Formula	Space group	Case	Method	Remark	Result
TiCuAl6	P4/mmm	Mg substituting for Ti, 1 in 4	SG4	-	electronic density of states near the Fermi level (within about 0.4 eV) 0.460 states/eV per atom
CaNiCN	P4/nmm	-	DFT-PBEsol	-	electronic density of states near the Fermi level (within about 0.4 eV) 0.304 states/eV per atom
cubic V$_{3}$Mo	Fm$\bar{3}$m	-	r2SCAN+D3(BJ)+SOC	-	electronic density of states near the Fermi level (within about 0.4 eV) 1.333 states/eV per atom
orthorhombic HfTi$_{4}$Mo$_{3}$Si$_{8}$	Pmm2	-	MS1	-	electronic density of states near the Fermi level (within about 0.4 eV) 0.503 states/eV per atom
V3Mn4Si	R-3m	Sn substituting for V (8-fold site), 1 in 12	DFT (r2SCAN)	doubtful	electronic density of states near the Fermi level (within about 0.4 eV) 0.441 states/eV per atom; spin polarisation in the vicinity of the Fermi level -73.26 %; net μ$_{spin}$ per cell 5.05 μB; highest spin magnetic moment among all atomic sites 1.670 μB
hexagonal Sc$_{5}$Bi$_{3}$S	P6$_{3}$/mcm	Bi-site W (WBi), 5.56% W	DFT (r2SCAN)	-	electronic density of states near the Fermi level (within about 0.4 eV) 0.707 states/eV per atom
tetragonal W$_{3}$B$_{2}$	P4/mbm	neutral W vacancy (VW) (6-fold site), 30-atom cell	hybrid DFT (HSE06)	-	electronic density of states near the Fermi level (within about 0.4 eV) 0.331 states/eV per atom
WPt4Cu3	C2/m	neutral Cu-on-Pt antisite, 32-atom cell	r2SCAN+SOC	-	electronic density of states near the Fermi level (within about 0.4 eV) 0.492 states/eV per atom
hexagonal V$_{4}$AuC$_{2}$S	P$\bar{6}$m2	-	BEEF-vdW	-	electronic density of states near the Fermi level (within about 0.4 eV) 0.701 states/eV per atom
hexagonal Zr$_{2}$BTe	P6$_{3}$/mmc	neutral Zr vacancy (VZr), 32-atom cell	hybrid DFT (HSE06)	-	electronic density of states near the Fermi level (within about 0.4 eV) 0.379 states/eV per atom
triclinic VO$_{2}$	P$\bar{1}$	-	DFT-PBEsol	-	electronic density of states near the Fermi level (within about 0.4 eV) 0.450 states/eV per atom; spin polarisation in the vicinity of the Fermi level 79.62 %; highest spin magnetic moment among all atomic sites 1.243 μB
hexagonal ZrO	-	-	TASK	-	electronic density of states near the Fermi level (within about 0.4 eV) 0.034 states/eV per atom
monoclinic Ni$_{3}$Ag$_{7}$Cu$_{2}$Sn$_{4}$	Pm	Cu-site Au (AuCu) (next to 4 Ag, 4 Ni and 4 Sn), 1 in 4	DFT-PBEsol	-	electronic density of states near the Fermi level (within about 0.4 eV) 0.436 states/eV per atom
rhombohedral Mg$_{4}$Au$_{2}$Sn	R$\bar{3}$m	neutral Mg vacancy (VMg) (11-fold site), 28-atom cell	hybrid DFT (HSE06)	-	electronic density of states near the Fermi level (within about 0.4 eV) 0.309 states/eV per atom
orthorhombic Ti$_{6}$V$_{6}$Mn$_{2}$Cu	Fmmm	-	hybrid DFT (HSE06)	-	electronic density of states near the Fermi level (within about 0.4 eV) 0.823 states/eV per atom
hexagonal ZrNiCuAl	P$\bar{6}$m2	Zr-site Ti (TiZr) (8-fold site), 1 in 8	DFT-PBEsol	-	electronic density of states near the Fermi level (within about 0.4 eV) 0.579 states/eV per atom
Ti5Al11	Pmm2	Zn substituting for Al (site 2 of 11), 9.09% Zn	r2SCAN-L	-	electronic density of states near the Fermi level (within about 0.4 eV) 0.751 states/eV per atom
Ba2Au4Ga3Sn	P-4m2	neutral Au vacancy (site 3 of 3), 30-atom cell	hybrid DFT (HSE06)	-	electronic density of states near the Fermi level (within about 0.4 eV) 0.429 states/eV per atom
monoclinic Ta$_{2}$Mo$_{2}$SSe$_{7}$	Pm	-	r2SCAN+D3(BJ)	-	electronic density of states near the Fermi level (within about 0.4 eV) 0.492 states/eV per atom
rhombohedral Zr$_{3}$NO	R$\bar{3}$	-	HSEsol	-	electronic density of states near the Fermi level (within about 0.4 eV) 0.341 states/eV per atom
hexagonal TiNbCAs	P$\bar{6}$m2	As-site Sb (SbAs) (next to 6 Ti), 1 in 8	hybrid DFT (HSE06)	-	electronic density of states near the Fermi level (within about 0.4 eV) 0.270 states/eV per atom
triclinic WAl$_{5}$	P$\bar{1}$	neutral W vacancy (VW), 36-atom cell	hybrid DFT (HSE06)	-	electronic density of states near the Fermi level (within about 0.4 eV) 0.233 states/eV per atom
tetragonal Hf$_{3}$Zr$_{2}$CN$_{4}$	I4mm	C-site P (PC), 1 in 5	hybrid DFT (HSE06)	-	electronic density of states near the Fermi level (within about 0.4 eV) 0.229 states/eV per atom
hexagonal RhCo$_{4}$	P$\bar{6}$m2	-	hybrid DFT (HSE06)	-	electronic density of states near the Fermi level (within about 0.4 eV) 0.363 states/eV per atom; spin polarisation in the vicinity of the Fermi level -31.58 %; highest spin magnetic moment among all atomic sites 2.271 μB